compound & space group & system & method & result \\
\hline
α-quartz germanium dioxide & - & substitutional Gd impurity at the Ge site & r²SCAN & Bader charge of the Gd atom in charge state +3 2.26 e; Bader charge of the Gd atom in charge state +2 2.26 e; Bader charge of the Gd atom in charge state -1 2.21 e \\
ordered Mg0.25Zn0.75Se & P-43m, no. 215 & gadolinium dopant on a magnesium site (Gd_Mg), alloy with an ordered atomic arrangement & r²SCAN & Bader charge of the Gd atom in charge state +1 1.85 e \\